SevenNet-l3i5 (machine-learned potential) gives Na4SiGeSO5 in Cm an isotropic aggregate V<sub>S</sub> of 2.835 km s⁻¹ and a Debye temperature from elastic constants of 376.0 K. DFT-PBEsol predicts that Mg4SnSiO8 in F-43m has an isotropic aggregate V<sub>S</sub> of 4.382 km s⁻¹ and a Debye temperature from elastic constants of 665.8 K. DFT (LDA) gives ordered TiSi<sub>0.5</sub>Ge<sub>0.5</sub> in C2/m an isotropic aggregate V<sub>S</sub> of 3.331 km s⁻¹ and a Debye temperature from elastic constants of 454.3 K. DFT-r2SCAN gives YLuB4C4 in P4/m an isotropic aggregate V<sub>S</sub> of 4.686 km s⁻¹ and a Debye temperature from elastic constants of 717.5 K. PET-OMat-S (machine-learned potential) gives Pd<sub>3</sub>PtHg<sub>2</sub>Te<sub>6</sub> in C2/m an isotropic aggregate V<sub>S</sub> of 1.377 km s⁻¹ and a Debye temperature from elastic constants of 156.3 K. MACE-MPA-0 (machine-learned potential) predicts that Pd<sub>3</sub>Pt<sub>2</sub>NiSi<sub>2</sub>Ge in Pm has an isotropic aggregate V<sub>S</sub> of 1.992 km s⁻¹ and a Debye temperature from elastic constants of 275.6 K. PET-OMat-S+D3(BJ) (machine-learned potential) gives Cd<sub>3</sub>HgSb<sub>4</sub>S<sub>8</sub>Cl<sub>4</sub> in Pm an isotropic aggregate V<sub>S</sub> of 1.470 km s⁻¹ and a Debye temperature from elastic constants of 173.4 K. MACE-MPA-0 (machine-learned potential) gives Al<sub>4</sub>B<sub>2</sub>O in Cm an isotropic aggregate V<sub>S</sub> of 3.505 km s⁻¹ and a Debye temperature from elastic constants of 478.0 K.